Simulation summary

ordered InTe<sub>0.75</sub>S<sub>0.25</sub>, isolated sheet; PBEsol (remark: doubtful); ionization energy: 5.2 eV